interstitial H in loosely packed, low-density amorphous InGaZnO4 (4.75 g/cm³), q = +1, H attached to an O that binds Zn at 2.21 Å, In at 2.26 Å and In at 2.43 Å, with the second-nearest O 2.42 Å from H
functional: r2SCAN
remark: a learned potential made the glass; this method's wavenumbers just missed their lab check
harmonic O-H stretching frequency: 3658 cm⁻¹
O–H distance: 0.973 angstrom
QB(H): 0.59 e

amorphous Ga-Zn-O with Ga:Zn = 1:1, O atom (bonded to 1 Ga and 2 Zn at 1.80 to 2.03 Å), quenched, defect-free, sample ID 2
functional: HSE06 on r²SCAN geometries
remark: such values missed their lab check; a learned potential made the glass
¹⁷O quadrupole coupling C_Q (eQV_zz/h): 5.21 MHz

the reaction SiH3OC(CH3)(CHC(CH3)(O))* → acac* + SiH3* on Rh(111), acac: acetylacetonate
functional: harmonic transition-state theory on optB88-vdW//rev-vdW-DF2
remark: the same calculation in rev-vdW-DF2 missed its lab check on barriers; a lower, chelated state may have been missed; the barrier may be far too high, as the path may not begin at the reactant's lowest pose; it probably has a faster way to split; no saddle was found on the path; a reactant or product has no intact minimum; further bonds break past the saddle
base-10 logarithm of the forward reaction rate constant in s⁻¹ at 200 °C: 5.2
base-10 logarithm of the forward reaction rate constant in s⁻¹ at 300 °C: 6.9
base-10 logarithm of the forward reaction rate constant in s⁻¹ at 400 °C: 8.1

a-SiN:H with 20 at.% H (Si44N62H26 model), one Ne atom, site of lowest insertion energy in one supercell, nearest atom of the unperturbed glass 2.12 Å from its center, tightest contact Ne–H 2.16 Å, thermal motion neglected
functional: r²SCAN+rVV10
remark: the glass is a bond-switching model
highest harmonic frequency of the guest (host atoms fixed): 160 cm⁻¹
harmonic wavenumber ν̃ of the 2nd highest guest mode in a rigid glass matrix: 100 cm⁻¹
rigid-host harmonic frequency ω of guest mode 3 (in descending order of frequency): 70 cm⁻¹

a regular Si-Si bond with added 2 F near the interface of SiO2 on Si(001) (model 2), 1.9 Å into the Si from interface 1
functional: HSE06
remark: one site in one model; not checked against measurements
ΔE_pass (molecular F2 reference, EF at Si midgap, negative if exothermic): -7.86 eV
passivation reaction energy (negative if exothermic) from 2 HF, releasing H2 (Fermi level at mid-gap of Si): -2.05 eV

2H-AlN, Si-on-Al substitution neighboring a vacancy on the N sublattice, charge 0, atom: Al with 3 N at 1.89 to 1.93 Å, 1.8 Å from the defect
functional: r²SCAN ΔSCF
remark: such values missed their lab check, which had only other elements
Al 2p core-level shift (CLS) referenced to the ideal bulk crystal: -0.37 eV
initial-state term of ΔEB(Al 2p) (defective minus perfect crystal): 0.26 eV
final-state contribution to the Al 2p core-level shift relative to the perfect crystal: -0.63 eV

(101) surface of α-cristobalite SiO2 with a single-silanol density of 4.9 nm⁻², surface O atom (bonded to H and Si, and to Ti of the adsorbate; 0.1 Å above the adsorbate-free surface's top heavy atom) beside intact adsorbed Ti(OEt)4, adsorbate coverage of 0.61 per nm²
functional: PBEsol ΔSCF on r²SCAN+rVV10 geometries
remark: its lab check passed, but had no case like this
O 1s BE (vs. E_vac of the adsorbate-free surface, one-point calibration to experiment): 538.46 eV
ΔEB(O 1s) relative to the substrate line: 0.51 eV

Al in Fm-3m, Bi on Al's site at the 1/2⟨110⟩ 60° dislocation, Burgers vector 1/2⟨110⟩, line along ⟨110⟩, glide plane (111), one defect per 8.5 Å of line
functional: RPBE on PBEsol geometries
remark: the same calculation in r2SCAN missed its lab check
binding energy to the dislocation (positive = attractive): 0.76 eV

TiO2 (structure type: anatase), (001) film clamped to the lattice of SrVO3, space group I41/amd, the ideal anatase cell's axes a ≤ b, single domain at 0 K and fixed strain
functional: LDA
remark: the same calculation in r2SCAN+rVV10 missed its lab check
isotropic average of the static dielectric tensor: 52.6
total (electronic + ionic) out-of-plane dielectric constant: 27.2
static dielectric constant along a: 65.3
b-axis static dielectric constant: 65.3
static εr along c: 27.2

Hf(CH3)2Cp2 adsorbed on Hf/N-terminated HfN(100)
functional: rev-vdW-DF2
remark: the program warned about an electronic state
shortest C–Hf bond length between adsorbate and surface: 2.81 angstrom
longest intra-adsorbate Hf-C bond length: 2.53 angstrom
d_C–C of the adsorbed species: 1.42 angstrom

H-terminated Si0.5Ge0.5(001)-(2×1), pseudomorphically strained to Si (−2.0%), reaction Si2H6(g) + H* → SiH3* + SiH4(g) (exchange with a surface group; the molecule's Si atom gives one of its own H atoms to the leaving group, and takes the surface's) at a surface Si atom, lateral cell area of 2.36 nm²
functional: RPBE//r²SCAN+rVV10
remark: not checked against measurements; one random arrangement of the alloy
adsorption energy before reaction (negative if bound): 0.39 eV
reaction energy from separated reactants to separated products: -0.11 eV
energy of the adsorbed products relative to the separated reactants, before desorption: 0.07 eV
desorption energy of the gaseous product: -0.18 eV

NiCl2(10-14), reaction Ni* + Cl* + HI(g) → NiI* + HCl(g) at a top Ni atom (originally bonded to 5 Cl), A = 1.44 nm² per surface cell
functional: rev-vdW-DF2//r²SCAN+rVV10
remark: not checked against measurements
ΔE_uptake of the ligand: -0.26 eV